{"compound": "tetragonal FeRhTa4", "space_group": "#124", "method": "DFT (PBEsol)", "formation energy per atom [eV per atom]": -0.24}